Simulation summary

methylated amorphous SiO2 with 2.8 Si-CH3/nm² and 1.4 OH/nm² (model of SiOCH), reaction O-H* + Al(iBu)3 → O-Al(iBu)2* + isobutane (Al(iBu)3 = triisobutylaluminium), 1.45 nm² periodic slab, gas held at 10 Pa
functional: transition-state theory on HSE06-D3(BJ)//r²SCAN+rVV10
remark: not checked against measurements; one patch of a glass that a learned potential made; the slab may have a lower form
Arrhenius activation energy of desorption of the gaseous product (250 °C): 0.31 eV
log10 of the rate constant of desorption of the gaseous product in s⁻¹ (250 °C): 12.5

unsupported (001) nanosheet comprising 6 cationic layers of orthorhombic Pca21-HfO2, polar axis: c, cell: 1×2 (52 Å²), adsorbates per cell: 2 OH⁻ on the positive face and 2 H⁺ on the negative, doping per cell: 1 Si_Hf, dopant position: outermost cation layer of the positive face
functional: PBEsol on r²SCAN+rVV10 geometries
remark: not checked against measurements; sensitive to the arrangement of H
change on doping in the vacuum-level step (polarization's positive face minus polarization's negative face): -0.22 eV

SiO2 film on the Si(001) substrate in model 4, model's 107 O atoms bonded to two Si in the amorphous SiO2 in a stack
functional: PBEsol on HSE06 geometries
remark: atoms' shifts narrowly missed their lab check; one small model of the interface
mean initial-state O 1s binding-energy shift (relative to the mean line inside the amorphous SiO2): 0.01 eV
lowest initial-state O 1s binding-energy shift (relative to the mean line inside the amorphous SiO2): -0.25 eV
highest initial-state O 1s binding-energy shift (relative to the mean line inside the amorphous SiO2): 0.47 eV

Pca2₁ ZrO2 with Ga on 6.25% and Nb on 6.25% of the cation sites, stress-free, one Zr28Ga2Nb2O64 SQS, monodomain, 1 = long axis, 3 = polarization direction with fluorite as the nonpolar reference
functional: HSE06
remark: not checked against measurements
elastic constant C44: 80 GPa
elastic constant C55: 61 GPa
elastic constant C66: 102 GPa

wurtzite gallium(III) nitride, Fe_i, charge +3, spin 5/2, about C3v symmetry, nucleus: Ga with 4 N at 1.93 to 2.05 Å, 3.99 Å from the atom with the most spin, mean of 3 alike
functional: PBEsol on HSE06 geometries
remark: the isotropic part lacks core polarization
isotropic ⁶⁹Ga hyperfine coupling a: 15.7 MHz
axial ⁶⁹Ga hyperfine coupling b (A∥ = a + 2b): 2.15 MHz

wurtzite ZnO doped with 8.33% Be on the cation sites, (0001) thin film under +1% biaxial strain, one quasirandom Zn44Be4O48 supercell
functional: r2SCAN
remark: the same calculation in r2SCAN+rVV10 missed its lab check
optical permittivity perpendicular to c: 4.16
optical permittivity along c: 4.20

CH3N(C)CH2CH* → CH3N(C)CH2C* + H* on Al/Co-terminated CoAl(110)
functional: r²SCAN+rVV10//rev-vdW-DF2
remark: not checked against measurements; the energy of spin polarization is rev-vdW-DF2's; the program warned about an electronic state; the slab's lower magnetic state isn't used
reaction energy (each species adsorbed separately): -0.70 eV

α-aluminum oxide, O_i, charge +2, spin 1, about C1 symmetry, nucleus: O with 4 Al at 1.91 to 2.18 Å and 1 O at 2.11 Å, 2.11 Å from the atom with the most spin
functional: HSE06
remark: a lower, rearranged state exists; the ground state is unsure
principal ¹⁷O hyperfine value (smallest in size): 25.2 MHz
principal ¹⁷O hyperfine value (middle in size): 25.5 MHz
principal ¹⁷O hyperfine value (largest in size): -129 MHz
core-polarization part of the isotropic ¹⁷O hyperfine coupling: 43.3 MHz

Si in Fd-3m, coherent twin boundary on (111), under 3% compressive strain along the plane's normal, counting the work against that constant stress
functional: HSE06 on r²SCAN geometries
remark: not checked against measurements
fault energy: 31.6 mJ/m²

BaSn3 in P63/mmc, at the r2SCAN equilibrium geometry
functional: HSE06 + Boltzmann transport with a constant relaxation time
remark: the same calculation in r2SCAN missed its lab check on Hall coefficients for a constant mean free path; so anisotropic that a polycrystal's value can lie far from the mean
ordinary weak-field Hall coefficient at 295 K (negative if electron-like) (field along a): -0.453 ×10⁻¹⁰ m³/C
ordinary weak-field Hall coefficient at 295 K (negative if electron-like) (field along c): -24.5 ×10⁻¹⁰ m³/C
ordinary weak-field Hall coefficient at 295 K (negative if electron-like) (averaged over directions): -8.46 ×10⁻¹⁰ m³/C

bare a-HfO2, reaction Hf* + CF3COOH(g) → Hf(CF3COO)* + H* (on O) at a top Hf atom (originally bonded to 5 O), periodic surface cell, 1.19 nm² in area
functional: RPBE//r²SCAN+rVV10
remark: not checked against measurements; one patch of a glass that a learned potential made
reaction energy of the ligand's uptake: -1.64 eV

O vacancy with added NH near the interface of amorphous Al2O3 on amorphous InGaZnO4, z = 0.2 Å into amorphous InGaZnO4, with z = 0 at interface 1
functional: TASK
remark: one site in one model; a metastable level in HSE06; the glass itself may hold the carrier; the passivant doesn't stay bonded at the defect; includes a wider rearrangement of the stack; an unsure charge correction; the same calculation in HSE06 missed its lab check
transition level above valence band of amorphous InGaZnO4 (+3/+2): 0.74 eV

a shorted capacitor of tetragonal (P4mm) BaTiO3 (001) between SrO-ended SrRuO3(001) electrodes, 9 cation planes thick, ending in TiO2, cubic perovskite SrRuO3 strained to fit the film, abrupt single-domain model, polarity named as it started, at the interface that the polarization points toward
functional: r²SCAN+rVV10
remark: not checked against measurements; the film lost most of its polarization as it relaxed
areal density of contacts from the film's Ti to the electrode's Sr: 25.4 per nm²
shortest length of contacts from the film's Ti to the electrode's Sr: 3.39 Å
mean length of contacts from the film's Ti to the electrode's Sr: 3.39 Å
areal density of contacts from the film's Ba to the electrode's Sr: 6.4 per nm²
shortest length of contacts from the film's Ba to the electrode's Sr: 3.91 Å
mean length of contacts from the film's Ba to the electrode's Sr: 3.91 Å

wurtzite zinc(II) oxide, N_O–Al_Zn, charge 0, atom: Al with 1 N at 1.81 Å and 3 O at 1.81 Å, part of the defect
functional: HSE06 ΔSCF on r²SCAN geometries
remark: such values missed their lab check, which had only other elements
core-level Al 2p binding-energy shift (relative to Al on Zn's site at charge +1): -1.20 eV

a-InGaZnO4 at a low density of 4.75 g/cm³, O atom (of a hydroxyl; neighbours In at 2.06 Å (which has 4 O), In at 2.30 Å (5 O); H at 0.968 Å; 0.97 Å from the defect) at interstitial H (charge +1; as a hydroxyl; nearest metals In at 2.6 Å, In at 2.6 Å, Zn at 3.7 Å, Zn at 3.7 Å and Zn at 3.8 Å), broadening of 1 eV, energy axis shifted so the ZnO peak matches experiment
functional: LAK with a full core hole on r²SCAN geometries
remark: such values missed their lab check; a learned potential made the glass
onset of the O K-edge absorption (where the cross-section reaches 0.25 Mb): 532.19 eV
centroid of the O K-edge absorption (over 528 to 548 eV): 539.12 eV
peak energy of the O K-edge absorption (1st of 3 peaks): 534.9 eV
peak energy of the O K-edge absorption (2nd of 3 peaks): 539.7 eV
peak energy of the O K-edge absorption (3rd of 3 peaks): 547.0 eV

a shorted capacitor of wurtzite GaN (0001) between NiAl(110) electrodes, 8 cation planes thick, CsCl-type NiAl strained to fit the film, abrupt single-domain model, planes counted from the interface that the polarization points away from
functional: r²SCAN+rVV10
remark: not checked against measurements
density of states at the Fermi level in cation plane 1: 0.014 per eV per cation
density of states at the Fermi level in cation plane 2: 0.0015 per eV per cation
density of states at the Fermi level in cation plane 3: 0.00029 per eV per cation
density of states at the Fermi level in cation plane 4: 8.7e-05 per eV per cation
density of states at the Fermi level in cation plane 5: 0.00021 per eV per cation
density of states at the Fermi level in cation plane 6: 0.0010 per eV per cation